Calculated properties

Rb2PdS in Cmcm
functional: the study of doping limits (r2SCAN, against HSE06's band edges)
lowest Fermi level attainable by p-type doping, referenced to the VBM: -2.22 eV
n-type Fermi-level pinning position below the conduction band edge: 0.66 eV

KCo2Ge2 in I4/mmm
functional: r²SCAN
incompressibility: 17 GPa

Zr3Ti2Si3 in Fmm2, #42
functional: r²SCAN
net magnetization: 0.34 μB per atom

Hf3Zr2Hg2C2N2 in R-3m, #166, (0001) surface
functional: r²SCAN
surface energy σ: 0.89 J/m²

Th7Zr3O20 in P-1, #2
functional: r²SCAN
heat of formation: -4.01 eV/atom

Hf5Sb3 in I4/mcm, #140
functional: r²SCAN
heat of formation: -0.49 eV/atom

BaLa2ZnO5 in I4/mcm, #140
functional: r²SCAN
density ρ: 6.74 g/cm³
formation energy ΔE_cp relative to the most competing phases: -18 meV atom⁻¹
atomization energy per atom: 5.91 eV/atom

Ta2WB2C2 in P6_3/mmc, #194
functional: r²SCAN
volume: 10.7 Å³/atom

fluorite CdF2 in Fm-3m
functional: HSE06
calculated electronic band gap: 5.21 eV
lab value: band gap 8.0 eV (approximate)

Sr5Cr2O7 in Immm, #71, (001) surface
functional: r²SCAN
VBM depth below vacuum: 2.12 eV

Pt3InGa5 in Imm2, #44, (031) surface
functional: r²SCAN
surface energy σ: 0.90 J/m²

Y4Sb3O in P4/nmm, #129, (110) surface
functional: GGA-PBEsol
surface energy σ: 0.77 J/m²